Calculated properties

amorphous Si36N22C28H54 (SiCN:H, [H] = 39 at.%), reaction Si-C + H2O → Si-OH + H-C of one molecule with one Si-C bond, for one representative 1.89 Å Si–C bond, attacked Si coordinated by 3 N and 1 C, leaving C by 2 H and 2 Si, at 107°, 110° and 115° to the breaking bond / r2SCAN on r2SCAN+rVV10 geometries (remark: not checked against measurements; the glass is a bond-switching model) / pre-reactive complex energy relative to the separated reactants (free molecule and empty glass): -0.28 eV
organosilicate glass (SiCOH) with two methyl groups to three Si (modelled as Si27C18O45H54), reaction Si-CH3 + HBr → Si-Br + CH4 of one molecule with one Si-CH3 bond, at one 1.83 Å bond picked for a low transition state, with the attacked Si bonded to 3 O and 1 C, and the leaving C to 3 H and 1 Si at angles of 110°, 110° and 113° to the bond / PBE0-D3(BJ) on r2SCAN+rVV10 geometries (remark: not checked against measurements; the glass is a bond-switching model) / pre-reactive complex energy relative to the separated reactants (free molecule and empty glass): -0.36 eV